Calculations on hydrogen at the coincidence boundary joining the (110) planes of molybdenum and body-centred cubic tantalum (most stable site, one solute atom per 0.63 nm², matched at 9:8 surface cells, rotated by 19.5°, Ta strained by 1.1% and 1.1%) with DFT-r2SCAN (remark: an idealized interface, with no sites tried inside the Ta; an atom of the conductor has entered the other material) yield a nearest Ta neighbour distance from the H solute of 1.88 Å, a q_Bader of the H solute of -0.69 e and a volume of the Voronoi polyhedron around the H solute of 10.0 Å3. With rev-vdW-DF2//r2SCAN+rVV10, we obtain for the reaction As (adatom) + Si (top layer) → As (top layer) + Si (adatom) (an adatom's exchange into the top layer) on clean Si0.5Ge0.5(001)-2×1, strained to the lattice of Si (−2.0%) (2.36 nm² cell) (remark: not checked against measurements; one random arrangement of the alloy) a forward reaction barrier, E_a,fwd of 0.84 eV and a barrier for the reverse reaction of 0.75 eV. With DFT-PBEsol, we obtain for Hf_Al in corundum (Al2O3) (charge +1) an on-site force constant of Hf along the softest direction of 26.5 eV/Å², an on-site force constant of Hf along the intermediate principal axis of 34.7 eV/Å² and an on-site spring constant k_max of hafnium in the direction of greatest stiffness of 34.7 eV/Å². Calculations on interstitial molecular O2 in amorphous gallium zinc oxide (Ga:Zn = 1:5) (at a site beside a void where it rests at charge 0 as a triplet O2 molecule, with O bonded to no metal, and O bonded to Zn at 2.46 Å) with DD-PBE0 (remark: a learned potential made the glass; not checked against measurements, and a related check on crystals missed; one site in one model; includes a lasting rearrangement of the glass) yield an effective correlation energy U_eff of 0.59 eV.